Task: estimate the HSE06 result for C on O's site in monoclinic HfO2 in P21/c (on the O site with 3 Hf neighbours at a mean 2.08 Å, net spin 0 μB at charge +2 and 1 μB at charge +1, in a metastable form at charge +2) (remark: one charge is never the lowest (negative U); the spin is unsure; a lower electronic state was found; such barriers missed their lab check, and real ones can be far lower).
Answer: classical capture barrier from the configuration-coordinate curves (electron capture at charge +2) 0.73 eV and Marcus capture barrier (electron capture at charge +2) 0.60 eV